First-principles data

Compound & Symmetry & System & Functional & Remark & Maximum zone-center phonon frequency (no LO-TO splitting) [cm^-1] \\
\hline
WSe3 & Pm-3m & - & GFN1-xTB (tight binding) & without LO-TO splitting & 265 \\
CaLaPt2Zn2 & P-3m1 & on the lattice of SrLaPt2Zn2 & DFT (r2SCAN) & without LO-TO splitting & 186 \\